{"formula": "Zr4AlGe7", "sg": "No. 5", "case": "neutral Ge vacancy (site 3 of 5), pure-element reservoirs, 48-atom supercell", "xc": "hybrid DFT (HSE06)", "remark": "doubtful: it includes the strain energy of another functional's geometry", "E_f [eV]": 1.65}
{"formula": "Ba3AlN3", "sg": "No. 176", "case": "neutral Al vacancy, pure-element reservoirs, 42-atom supercell", "xc": "DFT (r2SCAN)", "E_f [eV]": 5.78}
{"formula": "YLuSc2O6", "sg": "No. 146", "case": "neutral Y vacancy, pure-element reservoirs, 40-atom supercell", "xc": "r²SCAN+D3(BJ)", "E_f [eV]": 14.11}
{"formula": "Pb2HfTiO6", "sg": "No. 8", "case": "neutral native Pb interstitial, pure-element reservoirs, 30-atom supercell", "xc": "hybrid DFT (HSE06)", "remark": "doubtful: it includes the strain energy of another functional's geometry", "E_f [eV]": 7.15}
{"formula": "BaCaRu2O8", "sg": "No. 148", "case": "neutral H interstitial defect, pure-element reservoirs, 36-atom supercell", "xc": "r²SCAN+D3(BJ)-ATM", "remark": "doubtful: it includes the strain energy of another functional's geometry", "E_f [eV]": -0.56}
{"formula": "YScN2", "sg": "No. 47", "case": "neutral Y vacancy (site 1 of 2), pure-element reservoirs, 24-atom supercell", "xc": "WC", "remark": "doubtful: it includes the strain energy of another functional's geometry", "E_f [eV]": 9.14}
{"formula": "NaRaIrH6", "sg": "F-43m", "case": "neutral Ra vacancy, 36-atom cell, from the pure elements", "xc": "PBEsol+D3(BJ)-ATM", "E_f [eV]": 8.39}
{"formula": "Zr4CO", "sg": "No. 30", "case": "neutral O vacancy, pure-element reservoirs, 24-atom supercell", "xc": "DFT (r2SCAN)", "E_f [eV]": 6.11}
{"formula": "Sc2IrO6", "sg": "No. 136", "case": "neutral Sc-on-Ir antisite, pure-element reservoirs, 36-atom supercell", "xc": "hybrid DFT (HSE06)", "remark": "doubtful: it includes the strain energy of another functional's geometry", "E_f [eV]": -4.83}
{"formula": "Ti2NbZn", "sg": "P4/mmm", "case": "neutral Nb vacancy, 32-atom cell, from the pure elements", "xc": "DFT-PBEsol", "E_f [eV]": 1.93}
{"formula": "Fe7Ir", "sg": "No. 139", "case": "neutral Fe vacancy (site 1 of 3), Fe-rich limit, 32-atom supercell", "xc": "DFT (r2SCAN)", "E_f [eV]": 1.83}
{"formula": "Fe7Co", "sg": "No. 47", "case": "neutral Co vacancy, Co-rich limit, 32-atom supercell", "xc": "PET-OMat-S (machine-learned potential)", "E_f [eV]": 2.17}
{"formula": "MgLaZnIn2", "sg": "No. 119", "case": "neutral In vacancy, pure-element reservoirs, 25-atom supercell", "xc": "SOGGA", "remark": "doubtful: it includes the strain energy of another functional's geometry", "E_f [eV]": 0.97}
{"formula": "In3Ga5N8", "sg": "Cm", "case": "neutral Ga vacancy (site 3 of 3), 32-atom cell, from the pure elements", "xc": "WC", "remark": "doubtful: it includes the strain energy of another functional's geometry", "E_f [eV]": 7.41}
{"formula": "Mg2NiGa8", "sg": "No. 123", "case": "neutral Ga vacancy (site 1 of 3), pure-element reservoirs, 33-atom supercell", "xc": "PET-OMat-S (machine-learned potential)", "E_f [eV]": 0.16}
{"formula": "Ca2SnSe4", "sg": "No. 65", "case": "neutral Se vacancy (4-fold site), pure-element reservoirs, 28-atom supercell", "xc": "BEEF-vdW", "remark": "doubtful: it includes the strain energy of another functional's geometry", "E_f [eV]": 1.25}
{"formula": "Y2Sc2GaN5", "sg": "No. 166", "case": "neutral native Sc interstitial, pure-element reservoirs, 30-atom supercell", "xc": "DFT (r2SCAN)", "remark": "doubtful: the cell, or its vacuum, may be too small for this result", "E_f [eV]": 1.40}
{"formula": "ordered Ni2Ge0.75Si0.25", "sg": "No. 44", "case": "neutral Ni vacancy (site 2 of 5), pure-element reservoirs, 36-atom supercell", "xc": "optB86b-vdW", "remark": "doubtful: it includes the strain energy of another functional's geometry", "E_f [eV]": 0.24}
{"formula": "Cd5Zn3Se6Te2", "sg": "No. 160", "case": "neutral Se vacancy (site 6 of 6), pure-element reservoirs, 48-atom supercell", "xc": "r²SCAN+SOC", "remark": "doubtful: it includes the strain energy of another functional's geometry", "E_f [eV]": 3.16}
{"formula": "TiFe4Au", "sg": "No. 216", "case": "neutral Au vacancy, pure-element reservoirs, 24-atom supercell", "xc": "SevenNet-l3i5 (machine-learned potential)", "E_f [eV]": 1.53}
{"formula": "Cu3Al", "sg": "No. 194", "case": "neutral Al-on-Cu antisite, Al-rich limit, 24-atom supercell", "xc": "DFT (r2SCAN)", "E_f [eV]": -0.39}
{"formula": "RbGeO6I", "sg": "No. 149", "case": "neutral O vacancy, pure-element reservoirs, 27-atom supercell", "xc": "DFT (r2SCAN)", "remark": "doubtful", "E_f [eV]": 1.63}
{"formula": "ScTiP", "sg": "No. 129", "case": "neutral Ti-on-P antisite, pure-element reservoirs, 48-atom supercell", "xc": "r²SCAN+D3(BJ)", "E_f [eV]": 6.07}
{"formula": "CuCdAlS3", "sg": "No. 8", "case": "neutral Cd vacancy, pure-element reservoirs, 36-atom supercell", "xc": "optPBE-vdW", "remark": "doubtful: it includes the strain energy of another functional's geometry", "E_f [eV]": 1.46}